Computed values

When V12RhSn3 (Pmmm) is calculated with r2SCAN, the magnetization M is 0.00 μB per atom.